Simulation summary

When CaZnPb (P63mc) (at 0.5 GPa) is calculated with SG4, the density of electronic states g(E) within roughly 0.2 eV on either side of the Fermi level is 0.146 states/eV per atom.

We ran SOGGA on ZrTiRu (I4mm) and found that its formation enthalpy is -0.4 eV atom⁻¹.

We ran PET-MAD-S 1.6+D3(BJ) (machine-learned potential) on SrGa₂S₂Se₂ (#66) and found that its average volume per atom is 25 A^3/atom.

When Ti2Nb2C3N (Cmmm) is calculated with PBEsol, the Θ_D (elastic) is 839.8 K.

We ran r²SCAN on BaCdSn₂Se₄ (#12) (on the lattice of PbCdSn2Se4) and found that its average distance from each atom to its closest neighbor is 2.842 Å and its mean bond length between the Ba site and its 6 nearest neighbours is 3.164 Å.

When InGa₂Al₂N₅ (#119) is calculated with PBEsol, the compression modulus is 181 GPa.

When LaCuP₂ (#119) is calculated with LDA, the lowest zone-center optical phonon frequency (negative if imaginary) is 98.45 cm-1.

We ran r²SCAN on KGdTe₂ (#166) (-0.8% uniaxial strain along [0001]) and found that its largest atomic spin magnetic moment is 7.058 Bohr magnetons, its strain-induced change in total energy is 0.268 meV/atom and its longitudinal stress in uniaxial tension (+) or compression (−) is -0.295 GPa.

When Be₂CdZnSe₄ (#160) is calculated with r²SCAN, the m_e* is 0.18 mₑ.

We ran r²SCAN on Zr₂N₂Se (#164) and found that its average volume per atom is 15 A^3/atom.

When Cs₂SrPb₂Se₄ (#12) is calculated with SevenNet-l3i5 (machine-learned potential), the lowest zone-center optical phonon frequency (negative if imaginary) is 21.91 cm-1.

We ran PBEsol on 4H-elemental silver and found that its density of electronic states g(E) within roughly 0.2 eV on either side of the Fermi level is 0.273 states/eV per atom and its Fermi velocity averaged over the Fermi surface is 13.55 10⁵ m/s.

We ran PBEsol+D3(BJ) on Cs₃H₂F (#71) (+1.5% biaxial strain in the (001) plane) and found that its average volume per atom is 28 A^3/atom.

We ran MACE-MPA-0+D3(BJ) (machine-learned potential) on BiSb₃Te₆ (#8) and found that its highest phonon frequency at q = 0 for the cell used in the calculation is 175.5 cm-1 and its energy relative to the composition-weighted average of Sb₂Te₃ and Bi₂Te₃ in their P3̄m1 forms is 1.262 meV/atom.

When RbMgAgTe₂ (#119) (+0.5% uniaxial strain along [001]) is calculated with r²SCAN (remark: doubtful: two programs disagree under PBEsol), the n_e − n_o is -0.153.

When InGaSc₂N₄ (#160) (on the lattice of InGaAl2N4) is calculated with PBEsol (remark: without LO-TO splitting), the ω_max(Γ) is 811 cm-1.

When Na₂SrS₂ (#164) is calculated with HSE06, the theoretical energy band gap is 4.0 eV.

We ran PET-OMAD-S (machine-learned potential) on ordered W₀.₅Mo₀.₅Ru (#65) and found that its formation enthalpy is 0.1 eV atom⁻¹.

We ran PBEsol on In3Al3P5Sb (P3m1) and found that its theoretical energy band gap is 0.0 eV.

We ran DD-r2SCANH on ZrRuCl6 (P31m) and found that its theoretical energy band gap is 3.9 eV.

We ran SevenNet-l3i5 (machine-learned potential) on La2Co4SiGe3 (Amm2) and found that its formation enthalpy is -0.7 eV atom⁻¹.

When CdHfN2 (R-3m) (+1.6% biaxial strain in the (0001) plane, other dimensions held) is calculated with PBEsol, the strain-induced change in total energy is 9.849 meV/atom and the average in-plane normal stress (+ tensile, − compressive) is 7.638 GPa.

When VW₃N₄ (#38) is calculated with HSE06 (remark: doubtful: it includes the strain energy of another functional's geometry), the formation enthalpy is -0.4 eV atom⁻¹.

We ran PBEsol on SrCaNCl (#164) and found that its formation enthalpy is -1.6 eV atom⁻¹.

When TiIrCu (#107) is calculated with r2SCAN-L, the formation enthalpy is -0.5 eV atom⁻¹.

When MgHgSe2 (I-42d) is calculated with HSE06, the average volume per atom is 28 A^3/atom.

We ran PET-OMat-S (machine-learned potential) on NbPd₂P₂ (#164) and found that its compression modulus is 158 GPa.

We ran rVV10 on Hf3SSeTe4 (P3m1) and found that its lowest zone-center optical phonon frequency (negative if imaginary) is 16.59 cm-1.

We ran rVV10 on Zr₂CAs (#160) and found that its average volume per atom is 17 A^3/atom.

When chalcopyrite AgInSe2 (I-42d) (-4.5% uniaxial strain along [110]) is calculated with WC, the theoretical energy band gap is 0.0 eV. Measurements on unstrained AgInSe2 (I-42d) find a band gap of 1.18 eV.

We ran HSE06 on Pb₂TeBr₂ (#166) and found that its theoretical smallest direct gap is 2.242 eV.

When Li₂HgBr₄ (#121) (at 0.5 GPa) is calculated with r²SCAN, the static ε_r is 7.